DFT results

| compound | symmetry | case | theory | result |
|---|---|---|---|---|
| Tl2Cu2Cl3Br3 | Cm | - | LDA | lowest optical phonon at the zone centre (negative if imaginary) 28.86 cm⁻¹ |
| SnGe<sub>3</sub>O<sub>8</sub> | Cmmm | [010] axis strained uniaxially by +1.2% | GGA-PBEsol | volume 10.2 Å³ per atom |
| Cd<sub>3</sub>Na<sub>2</sub>Te<sub>4</sub> | P-43m | 0.5 GPa | PBE+D3(BJ) | volume 32.5 Å³ per atom |
| AlGa<sub>4</sub>InSb<sub>6</sub> | Cm | -3% isotropic strain within the (001) plane | GGA-PBE | volume 29.9 Å³ per atom |
| SnCdO2 | P4mm | on the lattice of SnZnO2 | PBE+D3(BJ) | calculated band gap 0.41 eV |
| GeSi<sub>7</sub> | I-42m | - | GFN1-xTB (tight binding) | volume 22.3 Å³ per atom |
| AgW<sub>3</sub> | P2/m | +0.5% isotropic strain within the (001) plane | EAM (force field) | volume 16.8 Å³ per atom |
| CuCo | I4<sub>1</sub>/amd | - | GGA-PBE | density 8.911 g/cm³; mean distance to the nearest neighbour 2.514 Å; lattice constant a 3.615 Å; lattice constant c 6.988 Å; mean distance from the Co site to its 12 nearest neighbours 2.528 Å |